Calculated properties

Y3Ge3Br2 (C2/m, monoclinic); r²SCAN+rVV10; V/N: 24 Å³ per atom
Cd2ZnTeO6 (R3, rhombohedral); r²SCAN; net magnetization: 0.0 μB/atom
ordered I0.5Cl0.5O2 (C2/c, monoclinic); r²SCAN+D4; heat of formation: 0.1 eV/atom
KLuF4 (Cmcm); r²SCAN, of the electrons alone, at long wavelengths; birefringence Δn: 0.001; n: 1.396
KAcO2 (C2/c, monoclinic); r²SCAN, of the electrons alone, at long wavelengths; n: 1.858; birefringence Δn: 0.084
SrCa(TeO3)2 (P21/c, monoclinic); r²SCAN; electron DOS mass: 5.57 m0; electron effective mass in the lightest direction: 1.28 m0; maximum directional electron effective mass: 7.44 m0; energy separation to the next conduction band at the CBM: 0.43 eV; valence-band DOS effective mass: 2.37 m0; mh* along the lightest direction: 1.01 m0
Tl3MoO3F3 (R3, rhombohedral); r²SCAN; r2SCAN electronic dielectric constant: 4.06
YAl2AsSe6 (P1, triclinic); r²SCAN; r2SCAN electronic dielectric constant: 6.79
Y3RhP (Cmcm, orthorhombic); r²SCAN; volumetric mass density: 5.33 g/cm3; energy above the convex hull of competing phases: 149 meV/atom; E_coh: 5.24 eV/atom; DOS at the Fermi level: 0.87 per eV per atom
indium(II) sulfide (InS) (I4/mcm, tetragonal); HSE06; heat of formation: -0.5 eV/atom [measured: InS (Pnnm): formation enthalpy -133.9 kJ/mol (298 K)]
WCrCo2B2 (Pmn21, orthorhombic); PBEsol; volumetric mass density: 11.04 g/cm3; DOS at the Fermi level: 0.41 per eV per atom
PbSnCl4 (P21/m); r²SCAN+rVV10; heat of formation: -1.3 eV/atom
KLiBe2F6 (P1, triclinic); r²SCAN+rVV10; lowest zone-centre optical mode frequency: 54 cm⁻¹; top of the phonon spectrum at Γ with the LO–TO correction applied: 1023 cm⁻¹
KScOsO6 (F-43m, cubic); r²SCAN; heat of formation: -1.9 eV/atom
SbSF (Pnma); r²SCAN; net magnetization: 0.0 μB/atom
Li2Mg2HgCd5 (P4/mmm, tetragonal); r²SCAN; V/N: 20 Å³ per atom